Task: estimate the DFT (r2SCAN) result for Hf$_{6}$V$_{2}$Ge (I4/mcm, tetragonal).
Answer: magnetic moment per atom 0.0 μ_B/atom

Q: What does r2SCAN+U give for Mn2Au2O5 (P-1)?
A: The E$_{form}$ is -1.2 eV per atom.

Q: What does HSE06+D3 give for BN (Pbam, orthorhombic)?
A: The calculated bandgap is 6.5 eV.
As measured, BN (hexagonal, P63/mmc) has a band gap of 5.97 eV (bulk).

Task: estimate the DFT (r2SCAN) result for the Sr$_{2}$RhO$_{5}$ (1 0 0) surface (P2$_{1}$2$_{1}$2$_{1}$, orthorhombic).
Answer: surface energy 0.9 J/m2

Task: estimate the DFT (PBEsol) result for WN$_{2}$ (P$\bar{6}$m2, hexagonal).
Answer: density 12.46 g/cc and energy relative to competing phases 31 meV atom⁻¹
Experiment gives WN2 (phase not stated) a density of 7.7 g/cm³ (298 K).

Q: What does r2SCAN+rVV10 give for InGaS$_{3}$ (Cc, monoclinic)?
A: The cell volume per atom is 24 Å³ per atom.

Task: estimate the r2SCAN+DMFT at 600 K with a fixed double counting, paramagnetic result for V$_{4}$MnFe$_{3}$ (P$\bar{4}$m2, tetragonal).
Answer: DMFT spectral gap in the paramagnetic state 0.0 eV, max. local √⟨m_z²⟩ (DMFT) 2.36 Bohr magnetons and DMFT long-time local moment along one axis in the paramagnetic state, maximum over sites 1.23 Bohr magnetons

Task: estimate the DFT (r2SCAN) result for the CoPd$_{3}$As$_{2}$ (10$\bar{1}$1) surface (P$\bar{6}$2m, hexagonal) (treated as non-magnetic).
Answer: surface energy 1.0 J/m2

Q: What does r2SCAN+rVV10 give for CoTiW$_{2}$S$_{6}$ (Cmcm, orthorhombic)?
A: The E$_{form}$ is -0.9 eV per atom.

Task: estimate the DFT (r2SCAN) result for Co$_{3}$B$_{2}$ (Pnnm, orthorhombic).
Answer: magnetic moment per atom 0.0 μ_B/atom

Task: estimate the DFT (r2SCAN) result for the MoMn (1 1 0) surface (Fd$\bar{3}$m, cubic).
Answer: surface energy 2.4 J/m2

Task: estimate the PBEsol+DMFT at 600 K with a fixed double counting, paramagnetic result for VMn$_{5}$C$_{2}$ (P2$_{1}$/m, monoclinic) (double counting: fixed, bands: pbesol, kelvin: 600).
Answer: DMFT spectral gap in the paramagnetic state 0.0 eV, mass renormalisation factor within DMFT 2.19, Sommerfeld constant per formula unit calculated within DMFT 52.1 mJ/(mol K²), DMFT long-time local moment along one axis in the paramagnetic state, maximum over sites 1.16 Bohr magnetons and max. local √⟨m_z²⟩ (DMFT) 2.39 Bohr magnetons